First-principles data

The (110) surface of Zr3Se [I-4] (7.8 Å film) was studied in r²SCAN, where its density of electronic states g(E) within roughly 0.2 eV on either side of the Fermi level equals 0.944 states/eV per atom. Within r²SCAN, W$_2$Ta$_5$(0001) surface [No. 166] (6.5 Å film) is found to have a density of electronic states g(E) within roughly 0.2 eV on either side of the Fermi level of 1.343 states/eV per atom. Zr-site Nb (NbZr) (site 3 of 3) in Zr$_5$HfN$_5$ [No. 2] (1 in 15) was studied in HSE06, where its density of electronic states g(E) within roughly 0.4 eV on either side of the Fermi level equals 0.313 states/eV per atom. Within r²SCAN, a neutral Ga-on-P antisite (GaP) (next to 4 Ga) in Ga$_2$InP$_3$ [No. 31] (24-atom cell) is found to have an average nearest-neighbor outward relaxation at the defect site of 0.068 Å and a max. displacement of host atoms of 0.081 Å.